BaPdI4O12 (space group P1); r2SCAN+D4; formation energy from the elements: -0.77 eV per atom
hexagonal close-packed terbium metal; DFT (PBEsol) (remark: 4f moments left out); Tb spin moment: 0.00 Bohr magnetons [lab value: ordered moment = 9.5 μB (hcp, for Tb, neutron diffraction)]